First-principles data

Compound  Symmetry  Case  Method  Remark  Result
Mo((CH₃)₃CN)2(NH₂)(ads) → Mo((CH₃)₃CN)2(ads) + NH₂(ads) on the Mo/N-terminated β-Mo₂N(001) surface  -  -  harmonic transition-state theory on r2SCAN+rVV10//rev-vdW-DF2  the same calculation in rev-vdW-DF2 missed its lab check on barriers; the program warned about an electronic state  base-10 logarithm of the forward reaction rate constant in s⁻¹ at 200 °C 8.4; base-10 logarithm of the forward reaction rate constant in s⁻¹ at 300 °C 9.3; base-10 logarithm of the forward reaction rate constant in s⁻¹ at 400 °C 10.0; log10 kb (s⁻¹ per site, unit coverages) at 300 °C 6.9
In-site-doped InN (P63mc, [C]/([C]+[In]) = 6.25%, N_C = 2.0×10²¹ cm⁻³)  -  periodic charge-neutral dopants, lattice of the undoped crystal from r2SCAN, site point group m, no spin-orbit coupling  r²SCAN  not checked against measurements; the host is distorted throughout the cell  spectral weight of the band crossing EF after unfolding 58 %; contribution of carbon orbitals to the band on the Fermi surface (FS) 4.4 %; contribution of the replaced host atom to the band at the Fermi surface before doping 2.5 %
unsupported 6-cation-layer (001) slab cleaved from ferroelectric o-Hf₀.₅Zr₀.₅O₂ (Pca21)  -  polar axis c, Hf and Zr in alternate planes, 1×2 cell, with 2 × (OH⁻ added on the positive face and H⁺ added on the negative face), doped with 1 N for O and 1 F for O per 53 Å² cell, dopants in the outermost cation layer at the polarization's positive face  one-shot HSE06 on r2SCAN+rVV10 orbitals and geometries  the same calculation in r2SCAN+rVV10 missed its lab check; includes a lasting rearrangement of the host  E_seg relative to the film center (negative favors segregation) -1.532 eV per N
gas-phase reaction MoBr₄ + HCl → MoBr₃Cl + HBr  -  -  transition-state theory with Eckart tunneling on ωB97M-V//ωB97X-D3(BJ)  this method missed its lab check on rates; part of the path wasn't followed, so the barrier may be higher  common logarithm of the limiting high-pressure reaction probability per collision at 100 °C -11.7; common logarithm of the limiting high-pressure reaction probability per collision at 200 °C -9.9; common logarithm of the limiting high-pressure reaction probability per collision at 300 °C -8.6; common logarithm of the limiting high-pressure reaction probability per collision at 400 °C -7.7
hydroxylated (1̄11) surface of monoclinic HfO₂ (2.3 terminal OH/nm², 2.3 bridging OH/nm², 2.3 H₂O/nm²)  -  N atom (bonded to 2 C and Hf; N-C 1.44 to 1.46 Å, N-Hf 2.04 Å) of intact adsorbed Hf(NMe2)4, surface coverage 0.76 nm⁻²  r2SCAN ΔSCF on r2SCAN+rVV10 geometries  not checked against measurements; at best metastable, as a reacted form is lower; a bond of the surface opens  N 1s BE shift from N attached to 2 C and one Hf in TDMAHf vapor -0.57 eV; initial-state N 1s CLS vs N bonded to 2 C and Hf in Hf(NMe2)4(g) 0.47 eV; final-state (FS) term of the N 1s CLS vs. N coordinated by 2 C and Hf in a free TDMAH molecule -1.04 eV
germanium (100)-(2×1) whose dimers each hold one SH and one hydrogen, with all SH on the same side of the row  -  etch step (*Ge)2(*GeH)Ge(SH) + HCl(g) → (*Ge)2GeCl(SH) + *GeH2 (HCl breaking the Ge-Ge dimer bond), Ge site with initial Ge–S 2.26 Å and Ge–Ge 2.45/2.46/2.50 Å, 1.28 nm² cell  r2SCAN+rVV10  -  length of the Ge–Cl bond formed in the reaction, in the product geometry 2.21 Å; length of the Ge–H bond formed in the reaction, in the product geometry 1.52 Å
amorphous In-Zn oxide (In:Zn = 2:1)  -  O atom (neighbours Zn at 1.92 Å (which has 4 O), Zn at 2.02 Å (5 O), In at 2.15 Å (5 O), In at 2.23 Å (6 O)), defect-free, quenched sample 7, 1 eV broadening, energy scale calibrated to ZnO's measured peak  LAK with a full core hole on r2SCAN geometries  such values missed their lab check; a learned potential made the glass  onset energy of the oxygen K-edge NEXAFS spectrum at the 0.25 Mb level 531.76 eV; normalized first moment of the O K-edge XAS spectrum over 528–548 eV 538.43 eV; O K-edge XANES peak energy (peak 1 of 4) 533.1 eV; position of the 2nd of 4 oxygen K-edge absorption peaks 537.5 eV; O K-edge XAS peak energy E_peak (3rd of 4) 538.8 eV; location of the 4th of 4 maxima in the O K-edge absorption cross-section 544.2 eV
AlH3(N(CH3)3) adsorbed on Al-terminated RuAl(100) precovered with 1.9 dmbd per nm²  -  1.61 nm² cell, dmbd: 2,3-dimethylbutadiene  r2SCAN+rVV10//rev-vdW-DF2  the same calculation in rev-vdW-DF2 missed its lab check on clean surfaces  E_ads (negative if bound) -2.23 eV
clean Pt(111)  -  ordered monolayer of the alkyne C12H5F17 (R-C≡CH → RCC* + ½ H2, R = 1H,1H,2H,2H-perfluorodecyl)  rev-vdW-DF2  this kind of calculation missed its lab check  surface density that minimises the energy per adsorbed molecule (2.5, 3 and 3.75 compared) 2.50 molecules/nm²
cubic yttrium sesquioxide  -  nearest-neighbor Hf_Y–Oᵢ pair, charge -1, C1 symmetry, local vibrational mode: the 2nd highest of 3  r²SCAN  may lie within the host's longitudinal optical band  vibration angle of the defect's O atom from a ⟨110⟩ direction 9 deg
zinc-blende GaSb  F-43m  K on Ga's site  HSE  a further charge may be stable  highest thermodynamically stable charge state 0.00 e; minimum stable charge q_min -2 e
a-Ta₂O₅ surface, OH coverage 4.7 nm⁻²  -  reaction O-H* + O-Ta(NMe2)4* → (O)2Ta(NMe2)3* + HNMe2 (later ligand exchange; following O-H* + Ta(NMe2)5 → O-Ta(NMe2)4* + HNMe2; the grafted Ta is bonded to one O and one OH of the surface), surface cell area 1.27 nm²  ωB97M-V//r2SCAN+rVV10  r2SCAN+rVV10 missed its lab check on barriers; one patch of a glass that a learned potential made  activation barrier relative to the start of the reaction pathway 0.02 eV; reverse reaction barrier relative to the adsorbed product state 1.00 eV; energetic span of the reaction path, desorption included (largest rise from any state to a later one) 1.22 eV
amorphous SiO2 with 4.1 F per nm²  -  etch step (*O)SiF3 + Cl2(g) → *OCl + SiClF3(g) (Cl2 breaking the last Si-O back bond; once the site has reacted with 2 HF), at a site where one Si atom starts bonded to F at 1.56, F at 1.57, F at 1.57, O at 1.60 Å, 1.45 nm² cell  rev-vdW-DF2//r2SCAN+rVV10  not checked against measurements; a better way to the gas may need less; one patch of a glass that a learned potential made; one site of one small amorphous model; the surface is metastable, as it has a lower form  E_des of the gaseous product 0.20 eV
monoclinic HfO₂(010) slab contacted on both sides by TiN(001), with a surplus of 7.5 O atoms nm⁻²  -  N atom (bonded to 6 Ti at 2.08 to 2.25 Å; 2.8 Å from the defect's centre; 4.4 Å into the electrode from the electrode's other outer plane) at an N vacancy (4.4 Å into the electrode from the electrode's outer plane) in a stack  r2SCAN ΔSCF  atoms' shifts narrowly missed their lab check; one small model of the interface  N 1s BE (vs. EF, calibrated to one measured line) 397.00 eV; N 1s XPS chemical shift from the mean line of the electrode interior in the defect-free stack -0.06 eV
Ti diffusion along the (21-31) twin boundary in hcp Ru  -  -  GGA-PBEsol  the same calculation in r2SCAN missed its lab check  substitutional Ti energy relative to the most stable Ti site there 0.00 eV; energy of the Ti–vacancy complex on Ru sites above the most stable Ti configuration there 1.02 eV; relative energy of the Ti interstitial or interstitialcy, referenced to the most stable Ti state there 1.46 eV
amorphous In-Ga-Zn oxide (In:Ga:Zn = 1:2:1)  -  O atom (bonded to 1 In and 2 Ga; 3.86 Å from the defect) at interstitial H (charge -1; as H on metal; nearest metals In at 1.7 Å, Ga at 2.5 Å, Ga at 3.1 Å, Ga at 3.1 Å and In at 3.2 Å)  LAK on r2SCAN geometries  such values missed their lab check; a learned potential made the glass; usually not the lowest form at this charge  NQCC C_Q for ¹⁷O 5.44 MHz